formula, symmetry, case, functional, remark, result, expt.
rutile HfO2, P42/mnm, "(001) surface, 4.8 Å film", HSE03, -, calculated smallest direct gap 3.636 eV, bulk HfO2 (phase not stated): smallest direct gap = 5.9 eV
CaPd3O4, Pm-3n, "H substituting for O, 1 in 16", DFT (PBEsol), doubtful, substitution energy 2.49 eV, -
Ni3Cu3Sn2, Pmm2, "silver-on-copper substitution (AgCu) (site 2 of 2), 1 out of 12", PET-OMat-S (machine-learned potential), -, substitution energy 0.45 eV, -
MoP, -, "thin film exposing the (11-20) face, thickness ~10 Å, Sb replacing the outermost P atoms", DFT (PBE), -, work function 4.62 eV, -
Mo3TlTe3, P63/m, "neutral tellurium-on-molybdenum antisite (TeMo), 28-atom simulation cell", DFT (PBEsol), -, mean outward shift of the defect site's first shell of neighbours 0.151 Å; largest shift of a host atom 0.486 Å, -
Sc3In2N5, Immm, "(010) facet, film 6.8 angstroms in thickness", rev-vdW-DF2, -, ionization energy 4.26 eV, -
PbCdSSe, R3m, "(11-20) facet, film 8.5 angstroms in thickness", BLYP, doubtful: it includes the strain energy of another functional's geometry, surface energy 0.21 J/m², -
WS2, P63/mmc, "2D form, number of layers: 2", rVV10, doubtful, electron effective mass 0.65 electron masses, -
Sc2SeS2, -, 2D form, DFT (PBE), doubtful, ionization energy 6.50 eV, -
LiPS3, C2/m, "(110) facet, film 16.9 angstroms in thickness", vdW-DF2, -, electron affinity 4.44 eV, -
Ge3Si11, Cm, "neutral germanium vacancy (VGe) (site 2 of 3), Ge-rich limit, 56-atom supercell", DFT (PBE), doubtful: it includes the strain energy of another functional's geometry, formation energy 2.86 eV, -
LuAgSe2, P212121, "(001) facet, film 20.1 angstroms in thickness", HSE06@PBE, -, calculated smallest direct gap 2.235 eV, -
TiGaCl6, R3, "sheet, 1 layer", hybrid DFT (HSE06), -, electron affinity 4.86 eV, -
Sr2Pb2ZrSnTi2O12, I4mm, -, DFT (PBEsol), -, volume 13.0 Å³ per atom, -
CuPt-ordered InGaAs2, -, "neutral arsenic-on-indium antisite (AsIn), 28 atoms per supercell, pure elements as reference", DFT (PBEsol), -, formation energy 1.50 eV, -
WMoO6, Pm, "2D form, number of layers: 2", HSE06@PBE, doubtful, ionization energy 8.76 eV, -
HfTi2N3, I4/mmm, "(110) facet, film 4.3 angstroms in thickness", DFT (PBEsol), -, density of states within about 0.2 eV of the Fermi level 0.498 states/eV per atom, -
WTiSi2, P-6m2, "Hf substituting for W, 1 in 9", DFT (PBE), -, lattice constant a 2.966 Å; lattice constant c 7.963 Å; mean distance from the doped site to its 6 nearest neighbours 2.688 Å; change in volume per atom 1.138 %, -
antiperovskite Sr3PbO, Pm-3m, -, optB88-vdW, -, calculated gap between filled and empty levels 0.000 eV, -
AlGaPAs, Pmc21, "(010) facet, film 13.6 angstroms in thickness", PBEsol+D3, -, calculated smallest direct gap 1.183 eV, -
AuAsP2Se7, C2, -, GLLB-SC, -, electron effective mass 0.44 electron masses, -
Al2InN3, Cmc21, -, MACE-MPA-0 (machine-learned potential), -, bulk modulus 173 GPa, -
Te5Se, C2, "(100) surface, 11.8 Å film", DFT (PBEsol), -, calculated band gap 0.57 eV, -
ZnTe, P6422, "bismuth-on-tellurium substitution (BiTe), with 8.33% bismuth", DFT (PBEsol), -, lattice constant a 4.285 Å; lattice constant c 9.562 Å; mean distance from the doped site to its 4 nearest neighbours 2.673 Å; change in volume per atom 0.507 %, -